DFT results

compound	symmetry	method	remark	result
monoclinic Na2H2OTe	Pm	GGA-PBEsol	-	average distance from the Na site to the atoms in its nearest-neighbour shell 2.464 Å
trigonal Pd3Ni5Ge2Si2	P3m1	GGA-PBE	doubtful: it includes the strain energy of another functional's geometry	formation energy from the elements -0.35 eV per atom